DFT results

Within PBEsol, HgMoO4 (mercury molybdenum oxide) [C2/c] is found to have a static k value of 13. Al4NP2As [P-4m2] was studied in PBEsol (remark: doubtful), where its static k value equals 13.